compound & symmetry & theory & result \\
\hline
VOBr2 & Imm2 & r²SCAN+rVV10 & mean atomic volume 21.1 Å³ per atom \\
PuPtAu & Imma & PBE & ρ 17.31 g cm⁻³; energy above the convex hull of competing phases 81 meV atom⁻¹; energy of cohesion 4.58 eV atom⁻¹; density of states at the Fermi energy 3.29 per eV per atom \\
MgSnN$_{2}$ & P4/mmm & r2SCAN & total magnetic moment per atom 0.00 Bohr magnetons per atom \\
As$_{2}$SeS$_{2}$ & P2$_{1}$/c & r²SCAN+rVV10 & ρ 3.96 g cm⁻³; energy above the convex hull of competing phases 13 meV atom⁻¹; energy of cohesion 3.15 eV atom⁻¹ \\
Nb3Fe3C & Fd-3m & r2SCAN & ρ 8.01 g cm⁻³; energy above the convex hull of competing phases 3 meV atom⁻¹; energy of cohesion 6.11 eV atom⁻¹; density of states at the Fermi energy 0.50 per eV per atom \\
RbCa$_{2}$BrCl$_{4}$ & I4/mcm & r2SCAN & high-frequency dielectric constant ε$_{∞}$ (r2SCAN) 2.92 \\
Fe$_{4}$Co$_{8}$GaGe$_{3}$ & Pm$\bar{3}$m & r2SCAN & mean atomic volume 11.5 Å³ per atom \\
Sb$_{3}$AsS$_{6}$ & P$\bar{1}$ & HSE06 & calculated energy band gap 2.30 eV \\
Ti$_{2}$N$_{2}$IF & C2/c & r²SCAN+rVV10 & total magnetic moment per atom 0.00 Bohr magnetons per atom \\
Ti$_{10}$Al$_{9}$ & I4/mmm & r2SCAN & maximum local magnetic moment 0.68 Bohr magnetons; saturation magnetization 0.00 T; abs(P(E$_{F}$)) 0.0 %; ferromagnetic stabilization energy relative to the lowest competing magnetic order -38 meV per magnetic atom \\
CsMgCuC$_{4}$ & I$\bar{4}$m2 & HSE06 & calculated energy band gap 3.57 eV \\
Li2FeSiO4 & P21 & HSE06 & total magnetic moment per atom 0.00 Bohr magnetons per atom \\